Computed values

Compound, Symmetry, Case, Functional, Result
CaCuIn2, Cmcm, at 1 GPa, r2SCAN, lowest optical phonon at the zone centre (negative if imaginary) 71.07 cm⁻¹
TiSe2 (titanium diselenide), Fd-3m, with the lattice vectors of TiS2, CHGNet 0.3.0 (machine-learned potential), lowest optical phonon at the zone centre (negative if imaginary) -81.67 cm⁻¹
Ge3Ga3Sb3SeS2, P31m, uniaxially strained by +1% along [11-20], r²SCAN+D3(BJ), lowest optical phonon at the zone centre (negative if imaginary) 55.99 cm⁻¹
Mg6CdO7, Immm, -, PET-OMAD-S (machine-learned potential), lowest optical phonon at the zone centre (negative if imaginary) 81.29 cm⁻¹; mean lattice thermal conductivity at 300 K 9.279 W/(m K); mean lattice thermal conductivity at 300 K with a single isotope of each element 9.544 W/(m K)